reaction Rh(MeCp)(chd)* → Rh(cyclo[C(CH2)CHCHCHCH])(chd)* + H* on Rh(211) precovered with 7.9 O per nm², 1.78 nm² cell, chd: 1,3-cyclohexadiene; harmonic transition-state theory on optB88-vdW//rev-vdW-DF2 (remark: the same calculation in rev-vdW-DF2 missed its lab check on clean surfaces' barriers; the layer rearranges into a higher form than its reference, and a lower one may exist; an adsorbate's ring lies on the surface, and has nearly left its metal; may be too fast, as any rise to the separated fragments isn't counted); log10 of the forward rate coefficient in s⁻¹ at 200 °C 8.2; log10 of the forward rate coefficient in s⁻¹ at 300 °C 9.0; log10 of the forward rate coefficient in s⁻¹ at 400 °C 9.5
the reaction CCHCHCHCHC* → CCHCHCHCC* + H* on Ir(111) precovered with 3.9 N per nm², 1.03 nm² cell; harmonic transition-state theory on RPBE//rev-vdW-DF2 (remark: the layer rearranges into a higher form than its reference, and a lower one may exist); log10 of the forward rate coefficient in s⁻¹ at 200 °C 1.6; log10 of the forward rate coefficient in s⁻¹ at 300 °C 3.8; log10 of the forward rate coefficient in s⁻¹ at 400 °C 5.4